Calculated properties

PBEsol gives TaSiC2 (P6_3mc) a DOS near EF (about ±0.4 eV) of 0.353 states/eV per atom.
LDA gives the hcp lanthanum metal(10-10) surface (P6_3/mmc) (12.7 Å thick film) a DOS near EF (about ±0.2 eV) of 1.886 states/eV per atom.
PET-OMat-S (machine-learned potential) gives rock salt barium monoselenide a polycrystalline P-wave velocity of 3.619 km/s, a speed of sound (shear waves, polycrystal) of 2.076 km/s and a ΘD (elastic) of 205.3 K.
SevenNet-l3i5 (machine-learned potential) gives a neutral Ga vacancy (V_Ga) in GaAlO3 (R32) (40-atom supercell, referenced to the pure elements) a defect formation enthalpy ΔHf of 8.44 eV.